r2SCAN+rVV10 gives an isolated slab with 2 metal-atom layers built from bulk P42/nmc ZrO$_2$ in the (001) orientation (indexed on a 3.6 × 3.6 × 5.2 Å cell, with 2 H2O taken up on each face per 26 Å² cell) (remark: not checked against measurements; it may have no barrier to the lower form; only metastable) an energy relative to the bulk monoclinic (P21/c) phase and free H2O at 0 K of 50.1 meV per cation and an energy above the lowest structure found for this film of 142 meV per cation.
one-shot HSE06 on r2SCAN+rVV10 orbitals and geometries gives an isolated slab with 8 metal-atom layers built from bulk P42/nmc HfO$_2$ in the (101) orientation (indexed on a 3.6 × 3.6 × 5.2 Å cell, with 4 H2O taken up on each face per 45 Å² cell) (remark: not checked against measurements; it may have no barrier to the lower form; only metastable) an energy relative to the bulk monoclinic (P21/c) phase and free H2O at 0 K of 125.0 meV per cation.